Simulation summary

compound & system & theory & remark & height of the only peak in the O K-edge absorption cross-section [Mb] \\
\hline
amorphous InGaZnO₄ (a-InGaZnO₄) & O atom (neighbours Ga at 1.85 Å (which has 4 O), In at 2.10 Å (5 O), In at 2.14 Å (5 O)), melt-quench model no. 4, without defects, 1 eV smearing, energy calibration from the experimental ZnO peak position & r2SCAN with half a core hole & not checked against measurements; a learned potential made the glass & 1.13 \\